The (11-20) face of Ir2YO6 (No. 162) (7.8 Å thick layer) was studied in DFT-HSE06 (remark: not the ground state; doubtful: the cells may differ in a second way, such as a distortion that only some of them made, so their differences needn't come from the stated change), where its net spin moment equals 0.11 μB/atom.

CrTaHfN3 (No. 12) was studied in HISS, where its net spin moment equals 0.49 μB/atom.

KSmF4 (Pnma) was studied in DFT-HSE06, where its net spin moment equals 0.83 μB/atom.

The (10-10) face of iron (No. 191) (4.5 Å thick layer) was studied in DFT (LDA), where its net spin moment equals 2.39 μB/atom.

Within HSEsol, Ni5FeMn4 (No. 12) is found to have a net spin moment of 2.41 μB/atom.

A (111) film of CoPt3 (about 11 Å thick, with Zn for the outermost Co) was studied in HSE03, where its net spin moment equals 0.54 μB/atom.

A (110) film of GdCu (about 12 Å thick, with In for the outermost Cu) was studied in DFT-PBEsol, where its net spin moment equals 3.63 μB/atom.

Within HSEsol, BiIrSr2O6 (No. 2) (remark: not the ground state; doubtful) is found to have a net spin moment of 0.20 μB/atom.

Within DFT-r2SCAN, a (010)-oriented slab of Pb2FeLiO6 (≈8-Å-thick layer with the outermost Pb substituted by Hf, indices in the ordered crystal's lattice basis) is found to have a net spin moment of 0.30 μB/atom.

Within HISS, B19 TiAu (Pmma) is found to have a net spin moment of 0.70 μB/atom.

Within PBEsol+SOC, the (100) face of Ir2PrGe2 (No. 129) (4.2 Å thick layer) is found to have a net spin moment of 0.36 μB/atom.

Within HISS, the (11-20) face of AgNi2Co3 (No. 187) (6.4 Å thick layer) (remark: doubtful: the cells may be in different spin or electronic states, so their differences needn't come from the stated change) is found to have a net spin moment of 1.31 μB/atom.

Ba3TaNbCrO9 (P3m1) was studied in r2SCAN+rVV10, where its net spin moment equals 0.13 μB/atom.

Within DFT-HSE06, Mn2SrSiGe (No. 63) is found to have a net spin moment of 1.69 μB/atom.

MoMgF6 (No. 12) was studied in r2SCAN+D3(BJ)+SOC, where its net spin moment equals 0.25 μB/atom.

A (0001)-oriented slab of PdCo (slab thickness ca. 8 Å, Miller indices {111} referred to the underlying cubic lattice) was studied in DFT-r2SCAN, where its net spin moment equals 1.10 μB/atom.

Cr3Ca2O8 (No. 12) was studied in DFT-r2SCAN, where its net spin moment equals 0.46 μB/atom.

Within DFT-r2SCAN, the (100) face of Co2SrPAs (No. 107) (5.7 Å thick layer) is found to have a net spin moment of 0.25 μB/atom.

Within DFT (LDA), Ni2CoMgN (No. 123) is found to have a net spin moment of 0.25 μB/atom.

Within DFT-PBEsol, a (100)-oriented slab of Ni8Pt2Fe (≈12-Å-thick layer with the outermost Pt substituted by Co, indices in the ordered crystal's lattice basis) is found to have a net spin moment of 0.92 μB/atom.

Within DFT-PBEsol, Ni10CoFe (No. 12) (remark: doubtful: two programs disagree under PBEsol) is found to have a net spin moment of 0.88 μB/atom.

Measurements on Pt3Mn (Cu3Au type, Pm-3m) find a saturation moment per atom of 1.03 μB (77 K). Within HSEsol, Pt3Mn (No. 194) is found to have a net spin moment of 1.35 μB/atom.

The (100) surface of Li2MnTeO6 (C2) (7.1 Å film) was studied in DFT-HSE06, where its net spin moment equals 0.30 μB/atom.

Within DFT-PBEsol, a (11-20)-oriented slab of AgCeGe (ca. 9 Å thick, outermost cerium exchanged for neodymium) (remark: doubtful) is found to have a net spin moment of 0.67 μB/atom.

VMn2GeN (No. 140) was studied in DFT-r2SCAN (remark: doubtful), where its net spin moment equals 1.07 μB/atom.

The (110) face of Ni5Fe (No. 123) (6.9 Å thick layer) was studied in DFT-PBEsol, where its net spin moment equals 0.98 μB/atom.

Within DFT-PBEsol, the (110) surface of Fe4PtNi (Pmmm) (6.2 Å film) (remark: doubtful) is found to have a net spin moment of 2.06 μB/atom.

Within DFT-PBEsol, the (010) face of Cu2NiRh (No. 12) (7.7 Å thick layer) is found to have a net spin moment of 0.21 μB/atom.

Pd2MnHf3 (No. 99) was studied in AM05, where its net spin moment equals 0.53 μB/atom.

IrSc5LuO12 (No. 1) was studied in DFT-HSE06, where its net spin moment equals 0.16 μB/atom.

The (100) face of NiCo2Mo (No. 119) (7.1 Å thick layer) was studied in DFT-r2SCAN, where its net spin moment equals 0.72 μB/atom.

L21 InAu2Gd was studied in DFT-PBEsol, where its net spin moment equals 1.77 μB/atom.